First-principles data

amorphous InGaZnO4, Ga atom (bonded to 5 O; 3.57 Å from the defect) at interstitial H (charge -1; as H on metal; nearest metals Ga at 1.9 Å, In at 1.9 Å, Ga at 3.2 Å, Ga at 3.2 Å and Ga at 3.4 Å); LAK on r2SCAN geometries (remark: such values missed their lab check; a learned potential made the glass; usually not the lowest form at this charge; includes a lasting rearrangement of the glass); quadrupole interaction constant C_Q of the ⁷¹Ga nucleus -19.4 MHz
amorphous Ga2O3, Ga atom (bonded to 4 O; 2.96 Å from the defect) at an O vacancy (charge +2; the missing O was bonded to 2 Ga; nearest metals Ga at 2.4 Å, Ga at 2.7 Å, Ga at 3.0 Å, Ga at 3.3 Å and Ga at 3.5 Å); HSE06 on r2SCAN geometries (remark: such values missed their lab check; a learned potential made the glass); quadrupole interaction constant C_Q of the ⁷¹Ga nucleus -23.8 MHz
a-InGaZnO (In:Ga:Zn = 1:3:2), Ga atom (bonded to 5 O; 3.95 Å from the defect) at interstitial H (charge -1; as H on metal; nearest metals In at 1.8 Å, Ga at 2.7 Å, Ga at 2.7 Å, Zn at 2.8 Å and Zn at 2.9 Å); LAK on r2SCAN geometries (remark: such values missed their lab check; a learned potential made the glass; usually not the lowest form at this charge); quadrupole interaction constant C_Q of the ⁷¹Ga nucleus 23.1 MHz
amorphous In-Ga oxide (In:Ga = 1:1), Ga atom (bonded to 4 O; 2.46 Å from the defect) at interstitial H (charge -1; as a hydroxyl; nearest metals Ga at 2.4 Å, Ga at 2.5 Å, Ga at 2.5 Å, Ga at 2.8 Å and In at 2.9 Å); r²SCAN (remark: such values missed their lab check; a learned potential made the glass; it may ionize in a larger cell; metals trap two of the electrons, and in HSE06 such forms are almost never as stable as charge +1; includes a lasting rearrangement of the glass); quadrupole interaction constant C_Q of the ⁷¹Ga nucleus 16.5 MHz; quadrupolar asymmetry 0.44